Relaxed structures from a DFT study of the reaction Al(CH3)2Cl* → Al(CH3)Cl* + CH3* on Al-terminated Al3Ti(110) precovered with 3.6 N(CH3)2 per nm²

They can include metastable forms and reference structures, such as a clean host or a free molecule. Learned potentials proposed many of the starting structures, and made any amorphous part.

A slab (Al66C10H30N5Ti18), relaxed in rev-vdW-DF2 with the first 48 atoms held:
129
Lattice="10.842 0 0 -2.7105 12.9145 0 0 0 25" pbc="T T F"
Al 1.355 2.152 6
Al 4.066 2.152 6
Al 6.776 2.152 6
Al 9.487 2.152 6
Al -1.355 6.457 6
Al 1.355 6.457 6
Al 4.066 6.457 6
Al 6.776 6.457 6
Al -1.355 10.762 6
Al 1.355 10.762 6
Al 4.066 10.762 6
Al 6.776 10.762 6
Al 0 0 7.355
Ti 2.711 0 7.355
Al 5.421 0 7.355
Ti 8.132 0 7.355
Ti 0 4.305 7.355
Al 2.71 4.305 7.355
Ti 5.421 4.305 7.355
Al 8.132 4.305 7.355
Al 0 8.61 7.355
Ti 2.711 8.61 7.355
Al 5.421 8.61 7.355
Ti 8.131 8.61 7.355
Al 1.355 2.152 8.71
Al 4.066 2.152 8.71
Al 6.776 2.152 8.71
Al 9.487 2.152 8.71
Al -1.355 6.457 8.71
Al 1.355 6.457 8.71
Al 4.066 6.457 8.71
Al 6.776 6.457 8.71
Al -1.355 10.762 8.71
Al 1.355 10.762 8.71
Al 4.066 10.762 8.71
Al 6.776 10.762 8.71
Ti 0 0 10.066
Al 2.711 0 10.066
Ti 5.421 0 10.066
Al 8.132 0 10.066
Al 0 4.305 10.066
Ti 2.71 4.305 10.066
Al 5.421 4.305 10.066
Ti 8.132 4.305 10.066
Ti 0 8.61 10.066
Al 2.711 8.61 10.066
Ti 5.421 8.61 10.066
Al 8.131 8.61 10.066
Al 4.083 2.145 11.406
Al 6.795 2.145 11.421
Al 1.349 2.155 11.412
Al 9.481 2.151 11.418
Al -1.345 6.466 11.398
Al 6.753 6.472 11.397
Al -1.355 10.77 11.392
Al 1.351 10.758 11.36
Al 4.058 10.758 11.448
Al 6.785 10.77 11.362
Al 1.358 6.465 11.482
Al 4.057 6.462 11.489
Ti 0.005 4.3 12.736
Ti 5.427 4.275 12.725
Ti 2.693 8.649 12.749
Ti 8.128 8.623 12.723
Ti 5.439 12.836 12.724
Ti 2.711 -0.001 12.783
Al 2.716 4.298 12.903
Al 8.139 4.281 12.915
Al -0.004 8.623 12.857
Al 5.394 8.656 12.905
Al 10.833 0.021 12.973
Al 2.742 12.874 13.006
Al 6.841 6.455 14.049
Al 1.324 10.745 13.969
Al 6.805 10.749 13.98
Al -1.373 10.768 14.029
Al 1.361 2.174 14.066
Al 4.072 2.162 14.053
Al 6.755 2.162 14.113
Al 9.54 2.19 14.104
Al 9.45 6.512 14.076
Al 1.286 6.475 14.362
Al 4.128 6.484 14.358
Al 4.042 10.713 14.439
N 8.159 2.096 15.55
H 5.463 12.893 15.617
N 2.713 6.14 15.722
N 5.716 6.652 15.653
N -0.274 6.794 15.691
H 5.72 8.764 15.797
H -0.095 8.913 15.766
H 3.421 4.129 15.95
H 8.16 4.158 15.985
H 5.71 4.569 16.072
H -0.398 4.739 16.182
H 2.738 8.211 16.202
C 8.168 0.834 16.307
N 3.956 10.732 16.309
H 1.716 4.331 16.357
C 2.699 4.82 16.411
C 5.991 7.89 16.4
C -0.481 8.085 16.377
H 1.843 10.596 16.415
C 8.168 3.199 16.517
C 5.848 5.528 16.595
H -1.557 8.27 16.559
C -0.497 5.718 16.672
C 2.707 7.238 16.718
H 7.064 7.964 16.66
H 6.034 10.886 16.693
H 7.267 0.761 16.943
H 9.064 0.774 16.952
H 6.848 5.538 17.064
H 9.33 5.793 17.108
C 2.721 10.776 17.063
H 7.284 3.143 17.177
H 9.072 3.148 17.152
C 5.069 10.839 17.227
H 5.413 7.92 17.337
H 5.107 5.605 17.409
H 1.811 7.199 17.353
H 3.582 7.172 17.381
H 0.036 8.104 17.351
H 2.967 4.94 17.473
H 0.224 5.777 17.506
H 2.562 11.761 17.553
H 2.698 10.008 17.867
H 5.115 9.973 17.921
H 4.994 11.738 17.873
